formula, space group, method, result
Cu3MgNi4O12, Im-3, r2SCAN+U, plasma energy 2.58 eV; r.m.s. Fermi speed 3.61 ×10⁵ m/s; electrical resistivity times electron MFP 27.4 ×10⁻¹⁶ Ω m²; transport spin polarization P_t 100 %
monoclinic Ba₂Ir₂In, "C2/c, No. 15", r2SCAN, plasma energy 2.59 eV; r.m.s. Fermi speed 3.74 ×10⁵ m/s; electrical resistivity times electron MFP 30.4 ×10⁻¹⁶ Ω m²; lowest plasma frequency ω_p 1.89 eV; maximum plasma frequency 3.32 eV; product of resistivity and electron mean free path along the most favourable axis 20.2 ×10⁻¹⁶ Ω m²
orthorhombic La₂Au₄Al₃, "Cmce, No. 64", r2SCAN, plasma energy 2.77 eV; r.m.s. Fermi speed 3.47 ×10⁵ m/s; electrical resistivity times electron MFP 24.2 ×10⁻¹⁶ Ω m²; lowest plasma frequency ω_p 2.56 eV; maximum plasma frequency 3.01 eV; product of resistivity and electron mean free path along the most favourable axis 21.4 ×10⁻¹⁶ Ω m²
orthorhombic Nb₂AuB₂, "Cmmm, No. 65", r2SCAN, plasma energy 4.28 eV; r.m.s. Fermi speed 5.03 ×10⁵ m/s; electrical resistivity times electron MFP 15.3 ×10⁻¹⁶ Ω m²; lowest plasma frequency ω_p 2.96 eV; maximum plasma frequency 5.00 eV; product of resistivity and electron mean free path along the most favourable axis 11.5 ×10⁻¹⁶ Ω m²